Within r2SCAN+rVV10, HgCdIn2I4 (C2/m) is found to have a Cd–I nearest-neighbor distance of 2.95 Å and a Hg–In nearest-neighbor distance of 3.26 Å.

ordered K0.5Li0.5IBr3 (P1) was studied in r2SCAN+rVV10, where its Li–Br nearest-neighbor distance equals 2.58 Å, its I–Br nearest-neighbor distance equals 2.68 Å and its K–Br nearest-neighbor distance equals 3.23 Å.

Within r²SCAN, Mn2Fe21B6 (Fm-3m) is found to have a Fe–B nearest-neighbor distance of 2.10 Å, a Fe–Fe nearest-neighbor distance of 2.37 Å and a Mn–Fe nearest-neighbor distance of 2.48 Å.

HfTi4Se8 (R-3m) was studied in r²SCAN, where its Ti–Se nearest-neighbor distance equals 2.56 Å and its Hf–Se nearest-neighbor distance equals 2.64 Å.